DFT results

Q: What does DFT-PBE give for a (110)-oriented surface of delta-titanium nitride (d_slab = 9.0 Å)?
A: The density of electronic states g(E) within roughly 0.2 eV on either side of the Fermi level is 0.407 states/eV per atom.

Task: estimate the LDA+U result for a (001)-oriented surface of dicalcium cuprate [Immm] (d_slab = 12.0 Å) (remark: doubtful).
Answer: density of electronic states g(E) within roughly 0.2 eV on either side of the Fermi level 0.111 states/eV per atom

Task: estimate the WC result for a sheet of Pb3Si2C3 [P3m1] (2 layers).
Answer: density of electronic states g(E) within roughly 0.2 eV on either side of the Fermi level 0.201 states/eV per atom

Task: estimate the DFT-r2SCAN result for a (100)-oriented surface of Pt4Pd [C2/m] (d_slab = 8.0 Å).
Answer: density of electronic states g(E) within roughly 0.2 eV on either side of the Fermi level 1.555 states/eV per atom

Q: What does DFT-PBEsol give for a (11-20)-oriented surface of Ta2W2CN3 [P3m1] (d_slab = 5.8 Å)?
A: The density of electronic states g(E) within roughly 0.2 eV on either side of the Fermi level is 0.544 states/eV per atom.

Task: estimate the DFT-PBE result for a (100)-oriented surface of Cr3Fe2 [C2/m] (d_slab = 17.1 Å) (remark: doubtful).
Answer: density of electronic states g(E) within roughly 0.2 eV on either side of the Fermi level 1.071 states/eV per atom, DOS spin polarization near E_F 13.46 % and largest single-site spin moment (m_max) 1.760 Bohr magnetons

Task: estimate the DFT-r2SCAN result for SrCaN [P2/m].
Answer: density of electronic states g(E) within roughly 0.2 eV on either side of the Fermi level 0.281 states/eV per atom

Task: estimate the rev-vdW-DF2 result for a (10-10) film of Ta2C (about 11 Å thick, with Mo for the outermost Ta).
Answer: density of electronic states g(E) within roughly 0.2 eV on either side of the Fermi level 0.612 states/eV per atom